Simulation summary

Compound  System  Functional  Remark  IP_vert [eV]  Adiabatic ionization energy [eV]
gaseous ZnEt(OSiMe3)  name: ethyl(trimethylsiloxo)zinc  r²SCAN-D4//ωB97X-D3(BJ)  not checked against measurements  8.84  8.45